r2SCAN meta-GGA run on GaAlS3 in Cc (remark: signs depend on the cell's orientation) finished: ions' part of the Pockels coefficient (r33) = -0.82 pm/V, ions' part of the Pockels coefficient (r13) = 0.53 pm/V, ions' part of the Pockels coefficient (r42) = 0.45 pm/V, ions' part of the Pockels coefficient (r23) = 0.32 pm/V, ions' part of the Pockels coefficient (r51) = 0.08 pm/V, ions' part of the Pockels coefficient (r11) = -0.28 pm/V
r²SCAN+rVV10 run on SrBi4S7 in Cm finished: volume = 26.4 Å³/atom